First-principles data

When W3VC4 (space group Fmm2, no. 42) is calculated with r²SCAN-L (remark: doubtful: it includes the strain energy of another functional's geometry), the E_mix (ref. VC and WC, both P-6m2) is 15.62 meV atom⁻¹.